Computed values

Crystal; Symmetry; System; Method; Remark; Result
In₃Al₃PN₅; P3m1, #156; -; DFT-r2SCAN; -; N(E) within ~0.4 eV of E_F 0.088 states/eV per atom
W2NiAl3; R-3m; -; RPA@r2SCAN; -; formation energy -0.2 eV atom⁻¹
TiNb4; C2/m; -; DFT-r2SCAN; -; lowest zone-centre optic mode frequency (negative when imaginary) 86.83 cm⁻¹
ordered Sr₀.₇₅Ca₀.₂₅Cl₂; Pm3̄m, #221; -; rVV10; -; compression modulus 40 GPa
LaZrCo₂Sn₂; P3̄m1, #164; on the lattice of LaZrCo2Ge2; DFT-r2SCAN; -; lowest zone-centre optic mode frequency (negative when imaginary) 138.0 cm⁻¹
Nb₄Mo₃Pt; Pmmm, #47; -; DFT-r2SCAN; without LO-TO splitting; highest-frequency Γ mode without LO–TO splitting 255 cm⁻¹
CaGaAlS4; P4/nbm; -; DFT-HSE06; -; formation energy -1.4 eV atom⁻¹
TiZrSnC; P6̄m2, #187; -; DFT-PBEsol; -; compression modulus 142 GPa
CsKLi₂Te₂; P3̄m1, #164; -; PET-OMAD-S+D3(BJ) (machine-learned potential); -; compression modulus 22 GPa
cubic CdS; F4̄3m, #216; -0.5% biaxial strain in the (110) plane; DFT-PBEsol; -; "E_strained − E_unstrained 0.489 meV/atom; ⟨σ_∥⟩ (tension positive) -0.448 GPa"
GaAl₃N₃P; Amm2, #38; at 5 GPa; DFT-r2SCAN; -; "longest N bond length in the first coordination shell 2.003 Å; relative change in volume ΔV/V_0 -2.942 %"
InBF4; I-42m; -; DFT-HSE06; -; calculated E_g 5.5 eV